DFT results

Within PET-MAD-S 1.6+D3(BJ) (machine-learned potential), ordered LaSe0.75S0.25At [No. 8] (remark: without LO-TO splitting) is found to have a highest zone-center phonon of 245 cm-1.
CaGeTeSe [P2/m] was studied in r²SCAN, where its mean distance from Te to its 6 nearest neighbours equals 3.016 Å and its mean distance from Se to its 6 nearest neighbours equals 3.015 Å.